DFT results

(131̄) patronite VS₄ surface (C2/c) / r2SCAN+rVV10 / surface energy σ 0.18 J/m2